First-principles data

We ran transition-state theory on HSE06-D3(BJ)//r²SCAN+rVV10 on the reaction O-H* + Hf(MeCp)2Me(OMe) → O-Hf(MeCp)2Me* + MeOH (Hf(MeCp)2Me(OMe) = methoxo(methyl)bis(methylcyclopentadienyl)hafnium) at a full inhibitor layer of aniline (bound by aniline + OH* → C6H6N* + H2O; 4.2 per nm²) on a-HfO$_2$ (6.7 OH/nm²) (surface cell area 1.19 nm², p = 10 Pa) (remark: not checked against measurements; a surface atom is drawn up, over an unknown barrier; from a constrained structure, not a true saddle; one patch of a glass that a learned potential made; with estimated vibrations) and found that its log10 of the rate constant of the reaction from the adsorbed state in s⁻¹ (250 °C) is -26.2. When the etch step (*Si)2(*SiH)GeF + HF(g) → (*Si)2GeF2 + *SiH2 (HF breaking the Ge-Si dimer bond; Ge in place of the reacting Si atom) on dimer-reconstructed Si(100)-(2×1) surface with each dimer atom capped by one H (1.18 nm² slab cell) is calculated with HSE06-D3(BJ)//r²SCAN+rVV10 (remark: not checked against measurements), the adsorption energy before reaction (negative if bound) is -0.41 eV and the reaction energy (from the separated reactants to the product) is -0.52 eV. We ran HSE06 on a S$_\text{O}$ center in monoclinic ZrO$_2$ (P2$_1$/c) (O sublattice position coordinated by 3 Zr atoms, mean separation 2.09 Å, total spin magnetization 0 μB (charge state +6), 1 μB (charge state +5), metastable state of the +5 defect) (remark: it has rearranged away from the named sites; one charge is never the lowest (negative U); an unsure charge correction) and found that its transition level above valence band (+6/+5) is 4.06 eV and its transition level below conduction band (+6/+5) is 1.23 eV. When a Ga atom (bonded to 4 O; to 5 O without the defect; 2.17 Å from the defect) at an O vacancy (charge 0; the missing O was bonded to 2 In and 2 Ga; nearest metals In at 1.9 Å, Ga at 2.2 Å, In at 2.3 Å, Ga at 2.4 Å and In at 2.9 Å) in amorphous In-Ga-Zn oxide (In:Ga:Zn = 3:2:1) is calculated with HSE06 on r²SCAN geometries (remark: such values missed their lab check; a learned potential made the glass), the quadrupole coupling C_Q of ⁷¹Ga is -15.7 MHz. When the reaction Hf(MeCp)2Me(OMe) → C14H19HfO* + H* (by C-H scission; Hf(MeCp)2Me(OMe) = methoxo(methyl)bis(methylcyclopentadienyl)hafnium) at a full inhibitor layer of butanethiol (bound by BuSH → C4H9S* + ½ H2; 5.7 per nm²) on bare Ru(0001) (1.57 nm² cell) is calculated with rev-vdW-DF2//r²SCAN+rVV10 (remark: not checked against measurements; a surface atom is drawn up, over an unknown barrier; from a constrained structure, not a true saddle; the inhibitors move aside, over an unknown barrier), the transition-state energy (relative to the separated reactants) is 6.42 eV, the activation barrier (from the adsorbed state) is 6.95 eV and the shift of the transition-state energy by the inhibitor (inhibited less uninhibited surface, each at its best site) is 8.15 eV. We ran r²SCAN+rVV10 on the reaction PhSH → SPh* + H* (by S-H scission, on the surface's metal atoms; PhSH = benzenethiol) on clean TiN(100) (in-plane cell area 1.16 nm²) (remark: a structure isn't fully relaxed) and found that its S-H distance at the transition state (a bond that the reaction breaks) is 1.70 Å, its lower bound on the transition state's imaginary frequency is 980 cm-1 and its zero-point correction to the transition-state energy (relative to the separated reactants) is -0.12 eV. We ran HSE06 on a Cu$_\text{i}$ center in bixbyite In$_2$O$_3$ (Ia$\bar{3}$) (atoms exchanged with reservoirs of the pure elements) (remark: a lower state may be missing; not checked against measurements) and found that its formation energy with Fermi level in mid gap is 1.05 eV, its most stable charge with Fermi level in mid gap is 2 e, its formation energy with Fermi level at valence band top (charge +3) is -1.56 eV, its formation energy with Fermi level at valence band top (charge +2) is -1.55 eV and its formation energy with Fermi level at valence band top (charge +1) is -0.19 eV. When gaseous TaI5 (name: tantalum pentaiodide) is calculated with binary-encounter-Bethe (BEB) theory on Hartree-Fock orbitals with an ωB97M-V threshold (remark: not checked against measurements; its ionization threshold is unsure; Hartree-Fock's electronic state may differ from DFT's), the peak total electron-impact ionization cross section is 29.7 Å² and the electron energy at the peak of the ionization cross section is 55 eV. We ran ωB97M-V//r²SCAN+rVV10 on the reaction O-GaMe2* + H2O → O-GaMe(OH)* + CH4 (co-reactant's ligand exchange; following O-H* + GaMe3 → O-GaMe2* + CH4; the grafted Ga is bonded to one O and one OH of the surface) on hydroxylated wurtzite ZnO(0001) with 5.6 bridging OH/nm² (in-plane supercell area 1.08 nm²) (remark: r2SCAN+rVV10 missed its lab check on barriers; the barrier may be largely the molecule's release from another site; the polar slab has an unscreened field) and found that its activation barrier (from the adsorbed state) is 1.21 eV, its transition-state energy (relative to the separated reactants) is 0.07 eV, its reverse barrier (from the adsorbed products) is 1.58 eV and its overall barrier (largest rise from any state to a later one, desorption included) is 1.28 eV. We ran PBE0-D3(BJ)//ωB97X-D3(BJ) on the gas-phase dissociative electron attachment e⁻ + Cu(acac)(C2H4) → Cu(acac)⁻ + C2H4 (acac: acetylacetonato) (remark: not checked against measurements) and found that its thermochemical threshold energy at 0 K is 1.25 eV. When HCN on Co/Si-terminated CoSi$_2$(110) is calculated with detailed balance with unit sticking on r²SCAN+rVV10//rev-vdW-DF2 (remark: the same calculation in rev-vdW-DF2 missed its lab check on binding energies), the log10 of the desorption rate constant in s⁻¹ (200 °C) is -0.9, the log10 of the desorption rate constant in s⁻¹ (300 °C) is 2.2 and the log10 of the desorption rate constant in s⁻¹ (400 °C) is 4.4. When N$_2$(a) → 2 N(a) over Mo(110) predosed with F to 10.7 atoms/nm² (slab cell with a surface area of 1.12 nm²) is calculated with optB88-vdW//rev-vdW-DF2 (remark: the same calculation in rev-vdW-DF2 missed its lab check on clean surfaces' barriers; the layer has a lower arrangement that the search missed; the layer rearranges into a higher form than its reference, and a lower one may exist; any barrier to entering the layer is left out), the energy of the transition state relative to the gas-phase reactant is -0.13 eV. We ran RPBE//r²SCAN+rVV10 on the ligand transfer F* + SiCl4 → Cl* + SiFCl3, which hands Cl to the added Al atom (originally bonded to 5 F) on AlF$_3$/α-AlF$_3$(01$\bar{1}$2) with one AlF$_3$ unit added (1.92 nm² slab cell) (remark: not checked against measurements; the product has a lower form) and found that its reaction energy (from the separated reactants to the separated products) is 0.37 eV and its desorption energy of the gaseous product is 0.03 eV. When In/Sb co-substituted anatase TiO$_2$ with 1 In and 1 Sb on the Ti sublattice per 8 f.u. (lowest-energy config. found, stress = 0, SG P1, ideal anatase axes, a ≤ b, single domain, const. strain, T = 0 K) is calculated with LDA (remark: the same calculation in r2SCAN+rVV10 missed its lab check; the cell is polar, so this may be a frozen ferroelectric's response), the mean static permittivity is 73.8, the static permittivity along a is 149, the static permittivity along b is 51.0 and the static permittivity along c is 21.8. We ran HSE06 on a P$_\text{N}$ center in hexagonal BN and found that its distance from the P atom to its nearest neighbour, B (charge +1) is 1.82 Å, its displacement of the P atom from the lattice site (charge +1) is 0.96 Å, its distance from the P atom to its nearest neighbour, B (charge 0) is 1.81 Å, its displacement of the P atom from the lattice site (charge 0) is 0.93 Å, its distance from the P atom to its nearest neighbour, B (charge -1) is 1.84 Å and its displacement of the P atom from the lattice site (charge -1) is 1.14 Å. We ran scalar-relativistic r²SCAN on an isolated pair of neutral Ge and Hg atoms (lowest electronic state found, relative to the separate atoms) (remark: not checked against measurements) and found that its interaction energy (1.4 Å apart) is 34.06 eV, its interaction energy (1.5 Å apart) is 21.57 eV, its interaction energy (1.6 Å apart) is 13.51 eV, its interaction energy (1.8 Å apart) is 4.890 eV, its interaction energy (2 Å apart) is 1.281 eV and its interaction energy (2.2 Å apart) is -0.151 eV. When gaseous GeCl4(PH3) is calculated with PBE0-D3(BJ), the Ge-Cl distance (centre to ligand) is 2.115 Å, the Ge-P distance (centre to ligand) is 4.079 Å, the intrinsic atomic orbital charge on the central Ge is 1.03 e and the Bader charge on the central Ge is 1.99 e. We ran r2SCAN on an O atom (bonded to 2 In, 1 Ga and 1 Zn at 1.88 to 2.35 Å) in low-density a-InGaZnO$_4$ (ρ = 5.53 g/cm³) (quenched sample no. 7, free of defects) (remark: such values missed their lab check; a learned potential made the glass) and found that its quadrupole coupling C_Q of ¹⁷O is -2.60 MHz and its field-gradient asymmetry η is 0.75. We ran HSE06 on interstitial Zn in wurtzite AlN (P63mc) (in the lowest form on its migration path) (remark: a rival form or path lies close; not checked against measurements) and found that its lowest principal value of the elastic dipole (positive if it expands the crystal) (charge 0) is 12.7 eV, its middle principal value of the elastic dipole (positive if it expands the crystal) (charge 0) is 20.2 eV and its highest principal value of the elastic dipole (positive if it expands the crystal) (charge 0) is 34.7 eV. We ran HSE06 on Ti on Hf's site in HfZrO4 (Pc) (polar orthorhombic phase, Hf and Zr in alternate (001) planes, charge +2, spin 1, about C1 symmetry, nucleus: Zr with 7 O at 2.10 to 2.23 Å, 2.19 Å from the atom with the most spin) (remark: not checked against measurements; a lower, rearranged state exists; the sign means little, as η is near 1) and found that its quadrupole coupling eQVzz/h of ⁹¹Zr is 17.9 MHz and its field-gradient asymmetry η is 0.95. We ran PBEsol + Landauer transport on the asymmetric 52.2° grain boundary (5 -11 3)/(-5 -9 7) (Σ31) in fcc Cu (remark: the same calculation in r2SCAN missed its lab check) and found that its specific resistance is 0.191 fΩ m², its mean electron reflection probability (incident from the (5 -11 3) grain) is 18.6 %, its mean electron reflection probability (incident from the (-5 -9 7) grain) is 17.1 % and its Landauer conductance per area is 0.9328 ×10¹⁵ S/m². When the Langmuir–Hinshelwood reaction H$_2$O* + I* → HI* + OH* on the Si termination of PtSi(011) (axis convention b < a < c) is calculated with rev-vdW-DF2, the O-H distance in the transition state (breaking bond) is 1.44 Å, the H-I distance in the transition state (forming bond) is 1.76 Å, the magnitude of the transition state's imaginary frequency (rigid slab) is 184 cm-1, the net Bader charge on the adsorbate in the transition state is -0.65 e and the zero-point correction to the forward barrier is -0.16 eV. We ran PBE0-D3(BJ)//ωB97X-D3(BJ) on the gas-phase dissociative ionization e⁻ + InCl(NMe2)2 → InCl(NMe2)⁺ (as loosely held pieces) + NMe2 + 2 e⁻ (remark: not checked against measurements) and found that its thermochemical threshold energy at 0 K is 7.44 eV. We ran rev-vdW-DF2 on the reaction TaCp(CO)2* → Ta(CO)2* + (Cp)* on Al-terminated Al3Ta(110) (remark: this method puts whole depositions too far uphill) and found that its reaction energy (each species adsorbed separately) is 1.22 eV.